{"compound": "C15 HfNi2", "space_group": "Fd-3m, no. 227", "method": "LAK", "DOS within ~0.2 eV of E_F [states/eV per atom]": 0.506}
{"compound": "Hg2SnGeP4", "space_group": "I-4", "method": "DFT (PBEsol)", "bulk modulus K [GPa]": 70}